formula & space group & theory & platinum 5d occupation number per atom & occupied Pt 5d band center relative to the Fermi level [eV] \\
\hline
HfCoNiPt & Pmmm & r²SCAN & 8.9 & -4.41 \\